CCSD(T)//ωB97X-D3(BJ) predicts that dissociative electron attachment to gas-phase SnHF2 yielding SnHF⁻ + F (remark: not checked against measurements) has an E_th (thermochemical, 0 K) of 2.34 eV.

CCSD(T)//ωB97X-D3(BJ) gives the gas-phase DI process e⁻ + CH2FCH=CH2 → 2e⁻ + CH2FCCH2⁺ + H (parent molecule: 3-fluoropropene) an E_th (thermochemical, 0 K) of 12.80 eV.

B2GP-PLYP-D3(BJ)//ωB97X-D3(BJ) predicts that the gas-phase dissociative ionization e⁻ + SiH3(NiPr2) → SiH3⁺ + NiPr2 + 2 e⁻ (remark: not checked against measurements) has an E_th (thermochemical, 0 K) of 11.75 eV.

ωB97M-V//ωB97X-D3(BJ) gives the gas-phase dissociative electron attachment e⁻ + SiH3(NHtBu) → SiH2(NHtBu)⁻ + H (remark: not checked against measurements) an E_th (thermochemical, 0 K) of 2.68 eV.

PBE0-D3(BJ)//ωB97X-D3(BJ) gives the gas-phase dissociative ionization e⁻ + nacnac → CH3NCCHC(CH3)NCH3 + CH3⁺ + 2 e⁻ (parent molecule: the neutral radical of the N,N'-dimethyl-2,4-pentanediiminato ligand) (remark: not checked against measurements) an E_th (thermochemical, 0 K) of 11.78 eV.

PBE0-D3(BJ)//ωB97X-D3(BJ) predicts that the gas-phase dissociative ionization e⁻ + Mg(iPr-amd) → Mg + iPr-amd⁺ (rearranged) + 2 e⁻ (iPr-amd: N,N'-diisopropylacetamidinato) (remark: not checked against measurements) has an E_th (thermochemical, 0 K) of 8.11 eV.

PBE0-D3(BJ)//ωB97X-D3(BJ) predicts that dissociative electron attachment to gas-phase AuBr3 yielding AuBr2⁻ + Br (remark: not checked against measurements) has an E_th (thermochemical, 0 K) of -3.20 eV.

B2GP-PLYP-D3(BJ)//ωB97X-D3(BJ) gives the electron-attachment-induced cleavage of vapor-phase TiH2F2 into neutral TiHF2 and the atomic hydrogen anion (remark: not checked against measurements) an E_th (thermochemical, 0 K) of 1.81 eV.